1. AlGaNa$_{2}$O$_{4}$ (I$\bar{4}$): HSE06 harmonic average of the effective mass of holes over crystal directions 2.708 mₑ
2. NiHfGe$_{2}$ (Pmn2$_{1}$), (100) face, 5.8 Å film: LDA density of states N(E) averaged over approximately E$_{F}$ ± 0.2 eV 0.488 states/eV per atom
3. Cu3NbO8Ta (P1, No. 1): SevenNet-0 (machine-learned potential) (remark: not the ground state) θ$_{D}$^el 344.4 K
4. lead diselenide (I4/mcm), (100) face, 6.4 Å film: HISS+SOC (remark: doubtful: it includes the strain energy of another functional's geometry) surface energy γ 0.3 J m⁻²
5. wolframite-type indium vanadate, point defect C$_\text{O}$ (4-fold site), 1 in 32: HSE06 (remark: doubtful: the cells may differ in a second way, such as a distortion that only some of them made, so their differences needn't come from the stated change) lattice constant a 4.755 Å, unit-cell edge length b 5.804 Å, cell parameter along the c axis 5.116 Å, change in cell volume per atom 6.685 %
6. Al$_{3}$NiTi$_{2}$ (P6$_{3}$/mmc), (10$\bar{1}$0) face, 13.2 Å film: r²SCAN net magnetic moment μ 0.4 μB per atom
7. SnRh$_{2}$Y$_{3}$, thin (101)-oriented layer, about 10 Å thick (on the ordered crystal's own axes): BLYP density of states N(E) averaged over approximately E$_{F}$ ± 0.2 eV 0.619 states/eV per atom
8. SnHg$_{4}$Sr$_{6}$Ge$_{3}$ (C2): r²SCAN (remark: doubtful: it includes the strain energy of another functional's geometry) heat of formation -0.6 eV/atom